Computed values

formula & space group & system & functional & remark & result \\
\hline
AuSrSi & P$\bar{6}$m2 & Li$_{Au}$, 1 in 8 & MS-B86bl & - & electronic density of states near the Fermi level (within about 0.4 eV) 0.520 states/eV per atom \\
Co$_{9}$Ir & P$\bar{6}$m2 & Ni$_{Co}$ (site 4 of 5), 11.1% Ni & hybrid DFT (HSE06) & doubtful: the cell isn't fully relaxed & electronic density of states near the Fermi level (within about 0.4 eV) 0.404 states/eV per atom; spin polarisation of the electronic states near the Fermi level -26.11 %; total magnetic moment per cell 16.81 μB; maximum site-projected spin moment 2.203 μB \\
GaTi$_{2}$C MAX phase & - & - & DFT (PBEsol) & - & electronic density of states near the Fermi level (within about 0.4 eV) 0.380 states/eV per atom \\
Heusler FeCo$_{2}$Ge & - & - & OFR2 & - & electronic density of states near the Fermi level (within about 0.4 eV) 0.868 states/eV per atom; spin polarisation of the electronic states near the Fermi level -59.30 %; maximum site-projected spin moment 2.937 μB \\